First-principles data

Crystal, Space group, Theory, Average volume per atom [A^3/atom]
ordered Ba3Si0.5Ge0.5O5, I-42m, rigid-ion Morse (force field), 17